Calculated properties

Within r²SCAN, a F(O)-S(O) pair in monoclinic hafnium oxide (defect charge +1, O site with CN = 3, host d(O–Hf) = 2.04–2.14 Å) (remark: such values missed their lab check) is found to have an initial-state ΔBE(O 1s) vs. defect-free crystal (single atom at r = 5.6 Å from defect center) of 0.39 eV.
Within r²SCAN, Sn on Y's site in cubic Y2O3 (space group Ia-3) (charge -1, on the Y site with 6 O at 2.28 Å) (remark: such values missed their lab check) is found to have an average change in oxygen 1s binding energy from its perfect-crystal value for 3 atoms 2.4 Å from the defect center (initial-state approximation) of -0.17 eV, an average change in oxygen 1s binding energy from its perfect-crystal value for 3 atoms 2.5 Å from the defect center (initial-state approximation) of -0.55 eV and an average change in oxygen 1s binding energy from its perfect-crystal value for 2 atoms 4.4 Å from the defect center (initial-state approximation) of -0.32 eV.
Sb(Si) in quartz (silica) (space group P3_221, trigonal) (net charge +1 e) was studied in r²SCAN (remark: such values missed their lab check), where its average change in oxygen 1s binding energy from its perfect-crystal value for 4 atoms 1.9 Å from the defect center (initial-state approximation) equals 2.21 eV, its initial-state ΔBE(O 1s) vs. defect-free crystal (single atom at r = 3.4 Å from defect center) equals 1.04 eV, its initial-state O 1s core-level binding energy shift relative to the pristine crystal, averaged over 2 atoms at 3.5 Å from the defect center (lower value of 2 inequivalent site types at that distance) equals 0.85 eV, its average initial-state O 1s core-level shift (CLS, binding-energy scale) from pristine bulk for 3 atoms in the shell 3.5 Å from the defect center, higher in value of the shell's 2 environments equals 1.00 eV and its initial-state ΔBE(O 1s) vs. defect-free crystal (single atom at r = 4.0 Å from defect center) equals 0.89 eV.
A Cl(O)-H(i) pair in α-alumina (net charge +2 e) was studied in r²SCAN (remark: such values missed their lab check), where its initial-state ΔBE(O 1s) vs. defect-free crystal (single atom at r = 1.8 Å from defect center) equals 0.96 eV, its initial-state O 1s core-level binding-energy shift relative to the perfect crystal (single atom 2.0 Å from the defect center, lower value of the 2 inequivalent sites at that distance) equals 1.21 eV, its initial-state O 1s core-level binding energy shift relative to the pristine crystal for an atom 2.0 Å from the defect center (higher value of 2 inequivalent site types at that distance) equals 2.01 eV, its initial-state ΔBE(O 1s) vs. defect-free crystal (single atom at r = 2.1 Å from defect center) equals 0.82 eV, its initial-state ΔBE(O 1s) vs. defect-free crystal (single atom at r = 2.3 Å from defect center) equals -0.36 eV and its initial-state O 1s core-level binding-energy shift relative to the perfect crystal (single atom 3.3 Å from the defect center, lower value of the 2 inequivalent sites at that distance) equals 1.29 eV.
Within r²SCAN, Cu(Zr) in m-zirconia (net charge -3 e) (remark: such values missed their lab check) is found to have an initial-state ΔBE(O 1s) vs. defect-free crystal (single atom at r = 1.9 Å from defect center) of -0.65 eV, an initial-state O 1s core-level binding-energy shift relative to the perfect crystal (single atom 2.0 Å from the defect center, lower value of the 2 inequivalent sites at that distance) of -0.70 eV, an initial-state O 1s core-level binding energy shift relative to the pristine crystal for an atom 2.0 Å from the defect center (higher value of 2 inequivalent site types at that distance) of -0.57 eV, an initial-state ΔBE(O 1s) vs. defect-free crystal (single atom at r = 2.5 Å from defect center) of -1.03 eV, an initial-state O 1s core-level binding-energy shift relative to the perfect crystal (single atom 2.9 Å from the defect center, lower value of the 2 inequivalent sites at that distance) of -1.05 eV and an initial-state O 1s core-level binding energy shift relative to the pristine crystal for an atom 2.9 Å from the defect center (higher value of 2 inequivalent site types at that distance) of -0.90 eV.
Se(O) in monoclinic gallium oxide (defect charge 0, O site with CN = 3, host d(O–Ga) = 1.84–1.94 Å) was studied in r²SCAN (remark: such values missed their lab check), where its average change in oxygen 1s binding energy from its perfect-crystal value for 2 atoms 2.8 Å from the defect center (initial-state approximation) equals -0.17 eV, its initial-state O 1s core-level binding energy shift relative to the pristine crystal, averaged over 2 atoms at 2.9 Å from the defect center (lower value of 2 inequivalent site types at that distance) equals -0.19 eV, its initial-state O 1s core-level binding energy shift relative to the pristine crystal for an atom 2.9 Å from the defect center (higher value of 2 inequivalent site types at that distance) equals -0.02 eV, its initial-state ΔBE(O 1s) vs. defect-free crystal (single atom at r = 3.1 Å from defect center) equals 0.06 eV, its initial-state O 1s core-level binding energy shift relative to the pristine crystal, averaged over 2 atoms at 3.2 Å from the defect center (lower value of 2 inequivalent site types at that distance) equals -0.04 eV and its average initial-state O 1s core-level shift (CLS, binding-energy scale) from pristine bulk for 2 atoms in the shell 3.2 Å from the defect center, higher in value of the shell's 2 environments equals 0.15 eV.
Within r²SCAN, a H(i)-H(i) pair in alpha-tin monoxide (space group P4/nmm, tetragonal) (net charge +2 e) (remark: such values missed their lab check) is found to have an initial-state ΔBE(O 1s) vs. defect-free crystal (single atom at r = 3.6 Å from defect center) of 0.34 eV, an initial-state ΔBE(O 1s) vs. defect-free crystal (single atom at r = 4.0 Å from defect center) of 0.61 eV and an initial-state ΔBE(O 1s) vs. defect-free crystal (single atom at r = 6.2 Å from defect center) of 0.50 eV.
A vacancy of Mg in MgO (space group Fm-3m) (charge -2) was studied in r²SCAN (remark: such values missed their lab check), where its average change in oxygen 1s binding energy from its perfect-crystal value for 6 atoms 2.2 Å from the defect center (initial-state approximation) equals -1.56 eV.
Within r²SCAN, Y(In) in bixbyite indium oxide (space group Ia-3, cubic) (defect charge 0, In site with CN = 6, host d(In–O) = 2.13–2.23 Å) (remark: such values missed their lab check) is found to have an initial-state O 1s core-level binding energy shift relative to the pristine crystal, averaged over 2 atoms at 2.2 Å from the defect center (lower value of 2 inequivalent site types at that distance) of -0.21 eV, an initial-state O 1s core-level binding energy shift relative to the pristine crystal for an atom 2.2 Å from the defect center (higher value of 2 inequivalent site types at that distance) of -0.14 eV, an initial-state O 1s core-level binding energy shift relative to the pristine crystal, averaged over 2 atoms at 2.3 Å from the defect center (lower value of 2 inequivalent site types at that distance) of -0.21 eV, an initial-state O 1s core-level binding energy shift relative to the pristine crystal for an atom 2.3 Å from the defect center (higher value of 2 inequivalent site types at that distance) of -0.13 eV, an average change in oxygen 1s binding energy from its perfect-crystal value for 2 atoms 3.8 Å from the defect center (initial-state approximation) of 0.01 eV and an initial-state ΔBE(O 1s) vs. defect-free crystal (single atom at r = 4.8 Å from defect center) of -0.04 eV.
Within r²SCAN, a Vac(Hf)-H(i) pair in ordered Hf0.5Zr0.5O2 (space group Pc, monoclinic) (-1 charge state, polar o-phase, Hf and Zr ordered on alternate (001) planes) (remark: such values missed their lab check) is found to have an initial-state ΔBE(O 1s) vs. defect-free crystal (single atom at r = 2.9 Å from defect center) of -0.80 eV, an initial-state ΔBE(O 1s) vs. defect-free crystal (single atom at r = 3.0 Å from defect center) of -0.72 eV, an initial-state ΔBE(O 1s) vs. defect-free crystal (single atom at r = 3.7 Å from defect center) of -0.17 eV and an initial-state ΔBE(O 1s) vs. defect-free crystal (single atom at r = 3.8 Å from defect center) of -0.27 eV.
Sn on Ti's site in anatase TiO2 (space group I41/amd) (charge 0) was studied in r²SCAN (remark: such values missed their lab check), where its average change in oxygen 1s binding energy from its perfect-crystal value for 4 atoms 2.0 Å from the defect center (initial-state approximation) equals -0.04 eV, its average change in oxygen 1s binding energy from its perfect-crystal value for 2 atoms 2.1 Å from the defect center (initial-state approximation) equals -0.14 eV and its initial-state ΔBE(O 1s) vs. defect-free crystal (single atom at r = 3.9 Å from defect center) equals 0.00 eV.
Within r²SCAN, a W(In)-O(i) pair in IGZO (InGaZnO4) (space group P2/m, monoclinic) (row-type Ga/Zn order, net charge +1, at the In position surrounded by 6 O between 2.17 and 2.23 Å away) (remark: such values missed their lab check) is found to have an initial-state ΔBE(O 1s) vs. defect-free crystal (single atom at r = 1.0 Å from defect center) of 0.22 eV, an initial-state O 1s core-level binding energy shift relative to the pristine crystal, averaged over 2 atoms at 1.9 Å from the defect center (lower value of 2 inequivalent site types at that distance) of 0.49 eV, an initial-state O 1s core-level binding energy shift relative to the pristine crystal for an atom 1.9 Å from the defect center (higher value of 2 inequivalent site types at that distance) of 0.69 eV, an average change in oxygen 1s binding energy from its perfect-crystal value for 3 atoms 2.9 Å from the defect center (initial-state approximation) of 0.38 eV, an initial-state ΔBE(O 1s) vs. defect-free crystal (single atom at r = 3.3 Å from defect center) of -0.41 eV and a mean initial-state O 1s binding energy shift from the pristine crystal for 2 atoms at 3.6 Å from the defect centre, 3rd highest in value of 3 inequivalent sets there of 0.34 eV.
Within r²SCAN, a vacancy of O in wurtzite BeO (space group P63mc) (charge -2) (remark: such values missed their lab check) is found to have an average change in oxygen 1s binding energy from its perfect-crystal value for 2 atoms 2.9 Å from the defect center (initial-state approximation) of -2.45 eV and an initial-state ΔBE(O 1s) vs. defect-free crystal (single atom at r = 4.6 Å from defect center) of -2.42 eV.
Within r²SCAN, a N(O)-Vac(O) pair in hafnium silicate (HfSiO4) (space group I4_1/amd, tetragonal) (net charge -1 e) (remark: such values missed their lab check) is found to have an average change in oxygen 1s binding energy from its perfect-crystal value for 2 atoms 3.8 Å from the defect center (initial-state approximation) of -0.51 eV and an initial-state ΔBE(O 1s) vs. defect-free crystal (single atom at r = 4.0 Å from defect center) of -0.40 eV.
Vac(Si) in zircon-type ZrSiO4 (net charge -4 e) was studied in r²SCAN (remark: such values missed their lab check), where its average change in oxygen 1s binding energy from its perfect-crystal value for 4 atoms 1.8 Å from the defect center (initial-state approximation) equals -2.62 eV, its average change in oxygen 1s binding energy from its perfect-crystal value for 4 atoms 3.4 Å from the defect center (initial-state approximation) equals -1.09 eV and its average change in oxygen 1s binding energy from its perfect-crystal value for 2 atoms 3.6 Å from the defect center (initial-state approximation) equals -1.04 eV.
Within r²SCAN, a F(O)-N(O) pair in rutile germanium dioxide (net charge 0 e) (remark: such values missed their lab check) is found to have an initial-state ΔBE(O 1s) vs. defect-free crystal (single atom at r = 5.0 Å from defect center) of 0.29 eV.
N(O) in cuprite cuprous oxide (net charge -1 e) was studied in r²SCAN (remark: such values missed their lab check), where its initial-state ΔBE(O 1s) vs. defect-free crystal (single atom at r = 3.7 Å from defect center) equals -0.57 eV.
Vac(O) in wurtzite zinc oxide (space group P6_3mc, hexagonal) (net charge 0 e) was studied in r²SCAN (remark: such values missed their lab check), where its average change in oxygen 1s binding energy from its perfect-crystal value for 6 atoms 3.1 Å from the defect center (initial-state approximation) equals 0.02 eV, its average change in oxygen 1s binding energy from its perfect-crystal value for 6 atoms 3.2 Å from the defect center (initial-state approximation) equals 0.01 eV, its initial-state O 1s core-level binding-energy shift relative to the perfect crystal (single atom 5.2 Å from the defect center, lower value of the 2 inequivalent sites at that distance) equals -0.03 eV and its initial-state O 1s core-level binding energy shift relative to the pristine crystal for an atom 5.2 Å from the defect center (higher value of 2 inequivalent site types at that distance) equals 0.04 eV.